First-principles data

organosilicate glass (SiCOH) with 25% of its bridges as Si-CH2-Si (Si32C16O48H32 model), reaction Si-C + H2 → Si-H + H-C of one molecule with one Si-C bond, at one 1.88 Å bond picked as typical, with the attacked Si bonded to 2 O and 2 C, and the leaving C to 2 H and 2 Si at angles of 107°, 108° and 118° to the bond, in the product by r2SCAN+rVV10 (remark: the glass is a bond-switching model) -> atoms-in-molecules (AIM) charge on the Si undergoing attack 3.01 e, Bader charge of the leaving carbon -0.76 e, Bader charge of the molecule's attacking hydrogen -0.67 e, Bader charge on the transferred H atom 0.01 e
amorphous SiO2, reaction Si-O + HF → Si-F + H-O of one molecule with one Si-O bond, at one 1.63 Å bond picked as typical, with the attacked Si bonded to 4 O, and the leaving O to 2 Si at an angle of 128° to the bond, at the transition state by r2SCAN+rVV10 (remark: a learned potential made the glass) -> atoms-in-molecules (AIM) charge on the Si undergoing attack 3.26 e, Bader charge of the leaving oxygen -1.56 e, q_Bader(F of the molecule) -0.81 e, Bader charge on the transferred H atom 0.68 e